Compound & Symmetry & System & Functional & Remark & Result \\
\hline
LiNbO3-type lithium tantalate & - & strontium incorporated on the tantalum sublattice (Sr(Ta)) & HSE06 & - & nearest-neighbour Sr–O distance, charge state +3 2.30 angstrom; off-centre displacement of the Sr atom at charge +3 0.47 angstrom; nearest-neighbour Sr–O distance, charge state +1 2.29 angstrom; off-centre displacement of the Sr atom at charge +1 0.30 angstrom; nearest-neighbour Sr–O distance, charge state -3 2.26 angstrom; off-centre displacement of the Sr atom at charge -3 0.14 angstrom \\
YAG (YAG) & Ia-3d, No. 230 & strontium incorporated on the yttrium sublattice (Sr(Y)) & DD-RSH-CAM & this charge state isn't settled & nearest-neighbour Sr–O distance, charge state +3 2.38 angstrom; off-centre displacement of the Sr atom at charge +3 0.08 angstrom \\
HfZrO4 (HZO) & Cmmm, No. 65 & strontium incorporated on the hafnium sublattice (Sr(Hf)) & HSE06 & - & nearest-neighbour Sr–O distance, charge state +1 2.25 angstrom; off-centre displacement of the Sr atom at charge +1 0.46 angstrom; nearest-neighbour Sr–O distance, charge state -2 2.29 angstrom; off-centre displacement of the Sr atom at charge -2 0.01 angstrom \\